amorphous SiO2 with 4.1 OH/nm², band of the bend of OH bonded to Si (mixed with the antisymmetric Si-O stretch of OH bonded to Si; the 2nd highest in wavenumber of 3 such; one mode per cell) at the reacting site after the step (O)2Hf(NEtMe)2* + H2O → (O)2Hf(NEtMe)(OH)* + HNEtMe (earlier: Hf(NEtMe)4 binds at O-H and loses NEtMe as HNEtMe, then the grafted group loses NEtMe as HNEtMe to another O-H), 1.5 nm² supercell by rev-vdW-DF2 (remark: such values missed their lab check in r2SCAN+rVV10; one small patch, and a learned potential made the glass; the product may have lower forms) => harm. freq. 924 1/cm